Calculated properties

V_O–H complex near the a-Al2O3/a-SiO2 interface (1.2 Å into the amorphous Al2O3 from interface 2) was studied in TASK (remark: one site in one model; a metastable level in HSE06; the passivant doesn't stay bonded at the defect; includes a wider rearrangement of the stack; an unsure charge correction; the same calculation in HSE06 missed its lab check), where its transition level above valence band of amorphous Al2O3 (+3/+2) equals 2.54 eV.

Within r2SCAN, monoclinic (P21/c) Hf0.5Zr0.5O2 with Y on 3.12% of cation sites and H on 1.56% of anion sites (stress-free, one quasi-random Zr16Hf15YO63H cell) (remark: not checked against measurements) is found to have a calculated band gap (counting any defect levels) of 4.35 eV.

Pb substituting for Cu at the Σ9 (221)[1-10] symmetric tilt grain boundary in fcc Cu (one Pb atom per 0.39 nm² of boundary, pulled along its normal at 0 K with the lateral lattice held, 80-site bicrystal 5.1 Å across at its narrowest with boundaries 12 Å apart, strain counted from the clean bicrystal's length, tension positive) was studied in r2SCAN, where its normal stress (at 0% strain) equals -5.1 GPa and its normal stress (at 3% strain) equals 1.1 GPa.

gaseous Si(NEt2)2 (name: bis(diethylamido)silicon) was studied in binary-encounter-Bethe (BEB) theory on G0W0 levels//ωB97X-D3(BJ) (remark: not checked against measurements), where its electron energy at the peak of the ionization cross section equals 71 eV.

A complex of a H interstitial and a Si-on-Ge substitution in rutile GeO2 (charge +1, Cs symmetry, atom: the defect's H, with 1 O as neighbours) was studied in r2SCAN, where its on-site force constant (stiffest axis, with all other atoms held) equals 38.8 eV/Å², its on-site force constant (middle axis, with all other atoms held) equals 5.64 eV/Å², its on-site force constant (softest axis, with all other atoms held) equals 3.08 eV/Å² and its harmonic zero-point energy with H less that with D equals 95 meV.

a threefold-coordinated Ga atom with one dangling bond and three N neighbours, near the interface between SiO2 and the polar faces of Al0.25Ga0.75N (0.6 Å into the Al0.25Ga0.75N from interface 1, the metal face, (0001), of Al0.25Ga0.75N against SiO2, total charge 0, reaction: among the atoms of Ga• + HCl, a step that breaks Ga-Cl, Ga-H, Ga-O and Cl-H and forms Al-Cl and O-H) was studied in HISS (remark: one path at one site in one model; a more direct path may be much lower; not checked against measurements), where its energy of the transition state relative to the neutral dangling bond alone and HCl in the gas equals -0.22 eV.

Within a mean-field microkinetic model on rev-vdW-DF2 (worse than guessing on published processes), thermal ALD of Ru on Ru(0001) from Ru(hfac)2(CO)2, then AlH3(N(CH3)3) (doses: 10 Pa for 2 s then 100 Pa for 10 s, with 5 s purges, hfac: hexafluoroacetylacetonate) (remark: this model missed its lab check; the model has no sink for the precursor's carbon, so any that stays limits growth; by-products leave only because the model's crowding weakens their binding; the cycles deposit an excess of the co-reactant's metal, with solid Ru2Al3 favoured; the co-reactant alone keeps depositing its own metal) is found to have a net Ru growth per cycle (400 °C) of 0.00 atoms/nm².

Within HSE06 on r2SCAN geometries, an O atom (bonded to 2 In and 2 Ga; 3.01 Å from the defect) at interstitial H (charge -1; as a hydroxyl; nearest metals Ga at 2.4 Å, In at 2.5 Å, In at 2.7 Å, In at 2.7 Å and In at 2.8 Å) in amorphous In-Ga mixed oxide with a molar In-to-Ga ratio of 2:1 (remark: such values missed their lab check; a learned potential made the glass; metals trap two of the electrons, and in HSE06 such forms are almost never as stable as charge +1) is found to have a quadrupole coupling C_Q of ¹⁷O of 2.50 MHz.

Within LAK on r2SCAN geometries, an O atom (bonded to 2 Ga and 1 Zn at 1.82 to 1.95 Å) in amorphous InGaZnO_x (In/Ga/Zn molar ratio 1/4/1) (defect-free, quenched sample 4) (remark: such values missed their lab check; a learned potential made the glass) is found to have a quadrupole coupling C_Q of ¹⁷O of 4.38 MHz.

Within rev-vdW-DF2, C adatom on Mo(321) already carrying 9.0 CO species/nm² (1.11 nm² cell) (remark: the surface itself rearranges; the layer has a lower arrangement that the search missed; the search may have missed a lower arrangement of the layer) is found to have a net Bader charge on the adsorbate of -1.35 e, a work function change on adsorption of -0.18 eV and a highest harmonic wavenumber of the adsorbate of 734 cm-1.

Al/Ru-terminated RuAl(110) with adsorbed O2 was studied in rev-vdW-DF2 (remark: this method missed its lab check; some starts fell apart, so it may be short-lived), where its adsorption energy (negative if bound) equals -2.28 eV and its formation energy (against H2O(g) and H2(g)) equals 2.57 eV.

HfCp(NMe2)3 adsorbed on hydroxylated monoclinic ZrO2(-111), with 4.5 bridging OH per nm² (coverage 0.75 per nm², intact) was studied in r2SCAN+rVV10 (remark: partly dissociated, with a bond stretched by over 18%; at best metastable, as a reacted form is lower in r2SCAN+rVV10; a bond of the surface opens), where its shortest bond from adsorbate Hf to surface O equals 2.09 Å, its largest change in Hf-C bond length on adsorption equals 1.474 Å, its largest change in Hf-N bond length on adsorption equals 0.189 Å and its largest change in C-N bond length on adsorption equals 0.036 Å.

Within PBEsol ΔSCF on r2SCAN+rVV10 geometries, a surface Ti atom (bonded to 8 Si, and to S of the adsorbate; 0.1 Å below the adsorbate-free surface's top heavy atom) beside reacted SOCl2 (split into S (on Si and Ti), O (on Si and Ti) and 2 × Cl (on Ti)) on bare C54-TiSi2(001) (coverage 0.64 per nm²) (remark: its lab check passed, but had no case like this; the thin slab distorts; the surface is metastable, as it has a lower form; other products may be lower) is found to have a core-level Ti 2p3/2 binding-energy shift (relative to the substrate's own line) of 0.43 eV.

HfS2 (P-3m1) with P on 2.08% of the S sites (6.2×10²⁰ cm⁻³) (bulk layered crystal, periodic array of neutral dopants, at the undoped r2SCAN+rVV10 lattice, no spin-orbit coupling) was studied in TASK on r2SCAN+rVV10 geometries (remark: not checked against measurements; the valence band edge is ill-defined), where its calculated mean energy of the minority-spin P p level in the gap (above the valence band edge) equals 0.62 eV, its calculated bottom of the minority-spin P p level in the gap (above the valence band edge) equals 0.57 eV, its calculated top of the minority-spin P p level in the gap (above the valence band edge) equals 0.67 eV, its filling of the minority-spin P p level in the gap equals 0.0 % and its share on P of the minority-spin P p level in the gap equals 37 %.

Within DD-RSH-CAM, a Mg interstitial in stibnite Sb2S3 (remark: a further charge may be stable; a lower state may be missing; this method missed its lab check) is found to have a highest stable charge of 2 e and a lowest stable charge of 0.00 e.

Within rev-vdW-DF2//r2SCAN+rVV10, the reaction SiCl4 → SiCl3* + Cl* (dissociative adsorption) on clean Ta(110) (1.23 nm² cell) (remark: r2SCAN+rVV10 missed its lab check on barriers; other bonds change too) is found to have a reverse barrier of 6.21 eV.